Simulation summary

r2SCAN meta-GGA predicts that H_i near the SiO2/GaN interface, both polar faces of GaN (SiO2/GaN(000-1) (N face) interface 2, 4.8 Å into the GaN, 1 N bonded at q = +1, 3 Ga bonded at q = -1) (remark: one site in one model; the same calculation in HSE06 missed its lab check) has a U_eff (q = 0) of -1.78 eV. HSE06 hybrid DFT predicts that interstitial O in amorphous In2O3 (at a site where it rests at charge 0 as a peroxide ion, with O bonded to In at 2.21 Å, In at 2.45 Å, In at 2.57 Å, and O bonded to In at 2.18 Å, In at 2.23 Å) (remark: a learned potential made the glass; not checked against measurements, and a related check on crystals missed; a single hole may be bound too weakly; one site in one model; a lower form of another sort isn't counted) has a defect correlation energy U_eff of -1.25 eV. DD-PBE0 gives interstitial oxygen in amorphous indium gallium zinc oxide (In:Ga:Zn = 2:3:1) (at a site where it rests at charge 0 as a peroxide ion, with O bonded to Ga at 2.06 Å, Ga at 2.24 Å, In at 2.28 Å, and O bonded to In at 2.19 Å, In at 2.45 Å) (remark: a learned potential made the glass; not checked against measurements, and a related check on crystals missed; a single hole may be bound too weakly; one site in one model) a defect correlation energy U_eff of -0.69 eV. r2SCAN meta-GGA gives the nitrogen-on-oxygen substitutional defect in InGaZnO4 (amorphous) (at an O site originally bonded to Ga at 1.88 Å, Zn at 2.06 Å, Ga at 2.15 Å, In at 2.18 Å) (remark: a learned potential made the glass; not checked against measurements, and a related check on crystals missed; a single hole may be bound too weakly; one site in one model; may include the glass's own relaxation; includes a lasting rearrangement of the glass) a defect correlation energy U_eff of 0.33 eV.